Simulation summary

formula, symmetry, system, theory, remark, result
Zn2CrV3O8, R-3, at 600 K, r2SCAN+U, -, lattice thermal conductivity (a) 11 W/(m K); lattice thermal conductivity (b) 11 W/(m K); lattice thermal conductivity (c) 11 W/(m K)
aluminum chloride AlCl₃, C2/m, absolute temperature 300 K, r2SCAN+rVV10, -, lattice thermal conductivity 7.0 W/(m K); isotopically pure lattice thermal conductivity 7.1 W/(m K); lattice thermal conductivity in 100 nm grains 4.9 W/(m K); lattice thermal diffusivity 4.2 mm²/s; isochoric heat capacity 1.67 MJ/(m³ K); heat capacity weighted anharmonic linewidth percent of frequency 1.8
CuScTe2, C2/m, at 300 K, r2SCAN+rVV10, -, lattice thermal conductivity (a) 2.1 W/(m K); lattice thermal conductivity (b) 3.0 W/(m K); lattice thermal conductivity (c) 2.1 W/(m K)
MgFeIrO6, P-31c, at 300 K, r2SCAN+U, "metallic, and in good metals electrons carry most of the heat; the lattice part leaves out scattering by electrons, so may be too high", lattice thermal conductivity 5.7 W/(m K); isotopically pure lattice thermal conductivity 5.7 W/(m K); lattice thermal conductivity in 100 nm grains 3.8 W/(m K); lattice thermal diffusivity 1.9 mm²/s; isochoric heat capacity 3.00 MJ/(m³ K); heat capacity weighted anharmonic linewidth percent of frequency 1.7
Ba₂SiO₂S₂, P2₁/m, absolute temperature 300 K, r2SCAN, -, lattice thermal conductivity (a) 1.8 W/(m K); lattice thermal conductivity (b) 3.2 W/(m K); lattice thermal conductivity (c) 1.7 W/(m K)
margarosanite (Ca₂PbSi₃O₉), -, absolute temperature 300 K, r2SCAN, -, lattice thermal conductivity (a) 1.9 W/(m K); lattice thermal conductivity (b) 1.9 W/(m K); lattice thermal conductivity (c) 1.6 W/(m K)
intermetallic Ti₂Sn, P6₃/mmc, absolute temperature 300 K, r2SCAN, "metallic, and in good metals electrons carry most of the heat; the lattice part leaves out scattering by electrons, so may be too high", lattice thermal conductivity (a) 8.2 W/(m K); lattice thermal conductivity (b) 8.2 W/(m K); lattice thermal conductivity (c) 21 W/(m K)
magnesium indium nitride MgIn₂N₂, R3̄m, absolute temperature 300 K, r2SCAN, -, lattice thermal conductivity 9.7 W/(m K); isotopically pure lattice thermal conductivity 9.7 W/(m K); lattice thermal conductivity in 100 nm grains 6.0 W/(m K); lattice thermal diffusivity 4.1 mm²/s; isochoric heat capacity 2.37 MJ/(m³ K); heat capacity weighted anharmonic linewidth percent of frequency 2.8